4H-SiC, doped with 10^19.2 cm⁻³ Al, grown at 1800 °C with anion share 1 by VASP (PBEsol with hybrid band edges) → decimal logarithm of the hole number density per cubic centimetre 16.81, acceptor ionisation energy 0.354 eV, log10(compensating charge concentration [cm^-3]) 15.77, supersaturation of the dopant -0.429 eV